Simulation summary

[DFT-r2SCAN] Cu [Fm-3m], pair of substitutional molybdenum (replacing copper) and interstitial carbon atoms, supercell of 108 sites, pair distance 4.09 Å, 1 shared host neighbour, C with 6 neighbouring Cu: shortest C-Cu interatomic distance = 1.89 Å